Calculated properties

Compound & Space group & Theory & Total magnetic moment per atom [μB per atom] \\
\hline
tetragonal Ta$_{2}$WReS$_{2}$ & P4mm, tetragonal & r2SCAN+rVV10 & 0.00 \\